First-principles data

LiVTe2 in P63/mmc, (0001) biaxial strain, ε = +2%
functional: B1WC
calculated bandgap energy: 0.79 eV